AlClF₂* → AlClF* + F* on the Al-terminated Al₃Ta(110) surface by harmonic transition-state theory on r2SCAN+rVV10//rev-vdW-DF2 (remark: the same calculation in rev-vdW-DF2 missed its lab check on barriers) → log10(k1/s⁻¹), forward step, T = 200 °C 4.0, log10(k1/s⁻¹), forward step, T = 300 °C 5.6, log10(k1/s⁻¹), forward step, T = 400 °C 6.7, lg(k_rev/s⁻¹) at 300 °C, site-normalised, unit coverages 13.0, log10 of the reactive sticking coefficient at 300 °C 0.0
OH-terminated amorphous Ta₂O₅ (4.7 OH nm⁻²), (benzene)(1,3-cyclohexadiene)ruthenium adsorbed, supercell area of 1.27 nm² by transition-state theory on HSE06-D3(BJ)//r2SCAN+rVV10 (remark: not checked against measurements; one patch of a glass that a learned potential made; the slab has a lower form) → Arrhenius activation energy for molecular desorption (250 °C) 1.36 eV, base-10 logarithm of the rate constant for desorption of the intact molecule in s⁻¹ at 150 °C 1.9, base-10 logarithm of the rate constant for desorption of the intact molecule in s⁻¹ at 250 °C 5.0, base-10 logarithm of the rate constant for desorption of the intact molecule in s⁻¹ at 350 °C 7.1, base-10 logarithm of the rate constant for desorption of the intact molecule in s⁻¹ at 450 °C 8.6
amorphous Si₂N₂O with one added In atom, total cell charge +2, mean over cells of the lowest-energy site by r2SCAN meta-GGA (remark: a learned potential made the glass; the guest binds to a flaw of the glass in some cells) → net atomic charge of In from Bader analysis 1.32 e, net spin magnetization 1 μB
zincblende SiGe, interstitial Ge, an ordered alloy, charge +1, spin 1/2, about Cs symmetry, nucleus: Ge with 4 Ge at 2.44 to 2.60 Å and 1 Si at 2.47 Å, part of the defect, 2.47 Å from the atom with the most spin by HSE06 hybrid DFT (remark: this charge is never the stable one) → ∫(ρ↑ − ρ↓) dV over the atom's Voronoi cell 0.042 electrons, net s-electron spin within the atom's projector augmented-wave sphere 0.009 electrons, local p-channel spin population (PAW-sphere projection) 0.014 electrons, d-orbital spin population in the atom's PAW sphere 0.002 electrons
extra Li atom in amorphous SiO₂ with one OH group per six Si, charge q = +1, EF − E_VBM = Eg/2, mean of the per-cell minimum-energy sites by PBEsol on r2SCAN geometries (remark: not checked against measurements; the glass is a bond-switching model) → solution energy referenced to bulk Li -2.07 eV, solution energy with a gas-phase Li atom as reference -3.75 eV
gas-phase dissociative electron attachment e⁻ + Sn(nBu)Cl2 → Sn(nBu)Cl + Cl⁻ by PBE0-D3(BJ)//ωB97X-D3(BJ) (remark: not checked against measurements) → Eth (thermochemical, 0 K) -0.89 eV
aqueous [Fe(C3H2O4)(H2O)4], octahedral, quintet, ligand bound by 2 carboxyl O; ligand, in any protonation state: malonate by ωB97M-V/SMD//B3LYP-D4 with 12 explicit outer waters → intrinsic atomic orbital charge summed over the explicit outer waters 0.16 e
Co [P6₃/mmc], (0001) cleavage with V replacing Co atoms at the fracture plane, 1 V per 4 primitive in-plane unit cells (planar density 4.78 × 10¹⁴ cm⁻²), electrically neutral cell, fracture plane between layers initially 1.98 Å apart by r2SCAN+rVV10 on rescaled PBEsol geometries (remark: not checked against measurements) → change in unrelaxed cleavage energy per V atom with respect to the pristine crystal -0.01 eV, rigid-block cohesive strength estimated at the separation of maximum traction in PBEsol 35.7 GPa, relative shift of the maximum traction from the pure-crystal value, estimated at the opening of maximum traction in PBEsol -3.2 %
gas-phase reaction Pt(acnac)2 → Pt(acnac) + acnac, acnac: 4-methylamino-3-penten-2-onato by r2SCAN-D4//PBE0-D3(BJ) (remark: not checked against measurements) → ΔH_diss(298 K) of the bond 466.6 kJ mol⁻¹
hydroxylated bixbyite In2O3(111), with 3.4 bridging OH per nm², after adsorbing 4.5 HF per nm², removal of one surface atom as H2O(g), 1.78 nm² cell by HSE06//r2SCAN+rVV10 (remark: not checked against measurements; a rebuilt layer, which a real surface needn't reach; an upper bound) → energy of removal at the most favourable site found, using surface ligands where any are needed 0.95 eV
substitutional fluorine impurity (F_O) in low-density (5.24 g cm⁻³) amorphous InGaZnO₄, at an O position whose bonds measured 2.02 and 2.04 Å to Zn and 2.22 and 2.23 Å to In before the defect was created by r2SCAN meta-GGA (remark: a learned potential made the glass; not checked against measurements; one site in one model) → incorporation energy of ½F₂ into the O vacancy (initial charge 0, final charge +1, Fermi energy at the CBM, negative if exothermic) -5.20 eV, incorporation energy of ½F₂ into the O vacancy (initial charge +2, final charge +1, Fermi energy at the CBM, negative if exothermic) -4.91 eV
Si–O bond cleavage in SiH₃–OSiH₃ (HSQ cluster model) by HF in aqueous solution, 3 additional explicit water molecules, 1 M etchant, associative mechanism by ωB97M-V/SMD//B3LYP-D4 (remark: this method missed its lab check; no saddle was found, so a constrained structure stands in for it) → relative Gibbs energy of TS3 (Si-O scission, 25 °C, separated reactants = 0) 26.1 kJ mol⁻¹
surface reaction CH₂NH₂_ads → CHNH₂_ads + H_ads on single-crystal Ru(101̄1) by r2SCAN+rVV10//rev-vdW-DF2 (remark: the same calculation in rev-vdW-DF2 missed its lab check) → activation energy from the adsorbed reactant 0.35 eV
Au [Fm3̄m], diffusion of Au-site Ag via Au vacancies, path: the lowest for long-range travel by r2SCAN meta-GGA (remark: a rival form or path lies close; the same calculation in PBEsol missed its lab check) → migration volume (positive if pressure raises the barrier) 2.9 Å3, lowest slope of migration energy vs. tensile biaxial strain in the (111) plane among hop orientations -27 meV/%, biaxial strain sensitivity of the activation energy for migration, (111) plane, tension positive, signed maximum over orientations -4 meV/%, lower limit over orientations of the slope of hopping barrier versus tensile strain, uniaxial loading along [100] -47 meV/%, maximum strain derivative of the migration barrier over orientations, uniaxial stress along [100] (tensile strain positive) 21 meV/%
pristine, atomically flat Cu(111) surface of fcc Cu, cell cross-section parallel to the surface: 89 Å² by r2SCAN meta-GGA → first-to-second-layer spacing relaxation, Δd12 (contraction negative) -1.1 %
interstitial nitrogen in a stack of amorphous HfO₂ sandwiched between Pt(111) electrodes, distance to the outermost electrode plane 0.9 Å, interface 1, sheet density 9.9×10¹³ cm⁻² by DFT (PBEsol) (remark: one site in one model) → defect-induced gain in Bader electrons of the electrode -0.85, Bader charge on N -0.88 e